Calculated properties

## Cs2LiMnI6 (No. 164)
PBEsol+SOC results
density of states within about 0.2 eV of the Fermi energy: 0.314 states/eV per atom
maximum spin magnetic moment on a single atom: 3.892 Bohr magnetons
maximum magnitude of the site-projected orbital moment: 0.072 Bohr magnetons

## In2AsP (No. 123)
r2SCAN+D3(BJ) results
density of states within about 0.2 eV of the Fermi energy: 0.554 states/eV per atom

## V8Cr (No. 139)
r²SCAN results
density of states within about 0.2 eV of the Fermi energy: 1.541 states/eV per atom

## TaNb2Si2 (No. 127), (110) biaxial strain, ε = +0.8%
r²SCAN results
density of states within about 0.2 eV of the Fermi energy: 0.561 states/eV per atom
total energy per atom referenced to zero strain: 2.290 meV per atom
⟨σ∥⟩ (tension positive): 3.117 GPa

## AgCu5 (No. 164)
LAK results
density of states within about 0.2 eV of the Fermi energy: 0.278 states/eV per atom

## RuPt2AgRh4 (No. 166)
GAM results
density of states within about 0.2 eV of the Fermi energy: 1.256 states/eV per atom
spin polarisation of the electronic states near the Fermi level: -17.87 %
maximum spin magnetic moment on a single atom: 1.822 Bohr magnetons

## VNbWRu3 (P4mm)
OFR2 results
density of states within about 0.2 eV of the Fermi energy: 0.914 states/eV per atom

## V4C2InSn (No. 187), using the V4C2SnGe cell parameters
AM05 results
density of states within about 0.2 eV of the Fermi energy: 0.676 states/eV per atom